Compound & Case & Functional & Remark & Result \\
\hline
R3m-phase InGaZnO₄ doped on the In site at Sn/(Sn + In) = 25 at.% (3.1×10²¹ Sn atoms/cm³) & gallium and zinc occupying different crystal layers, neutral dopant superlattice, r2SCAN cell parameters of the undoped host, SOC excluded & TASK on r2SCAN geometries & the same calculation in HSE06 missed its lab check & theoretical change in the band gap (undoped host with as many electrons in jellium) -0.074 eV; rise of the absorption edge (undoped host with as many electrons in jellium) 1.866 eV; optical effective mass (undoped host with as many electrons in jellium) 0.649 m_e; unscreened plasma energy (undoped host with as many electrons in jellium) 2.55 eV \\
F⁻ + BF(OH₂)⁺ ion-pair channel of gas-phase BF₂(OH₂) under electron impact & - & B2GP-PLYP-D3(BJ)//ωB97X-D3(BJ) & not checked against measurements & thermochemical threshold energy at 0 K 9.58 eV \\
interstitial H near the interface of nitrided SiO2 on 4H-SiC(11-20) & 1.5 Å into the 4H-SiC from interface 2, bonded to 1 N at charge +1, bonded to 2 Si at charge -1 & DFT-HSE06 & one site in one model; a metastable level; its depth differs with its charge; this method missed its lab check; includes rebonding & vertical level above valence band of 4H-SiC (charge -1 to 0) 0.61 eV; relaxation energy after the vertical transition (charge -1 to 0) 1.45 eV; mass-weighted displacement ΔQ between the charge states (0/-1) 6.9 amu^½ Å \\
otherwise H-terminated GaN(0001) & reaction CH3* + H* → CH4(g) (recombinative desorption) at two neighbouring top atoms (Al-CH3 and Ga-H), θ(H) = 3/4, in-plane cell area 1.05 nm² & r2SCAN+rVV10 & - & C-H distance at the transition state (a bond that the reaction forms) 1.38 Å; Al-C distance at the transition state (a bond that the reaction breaks) 2.13 Å; Ga-H distance at the transition state (a bond that the reaction breaks) 1.93 Å; lower bound on the transition state's imaginary frequency 1091 cm-1 \\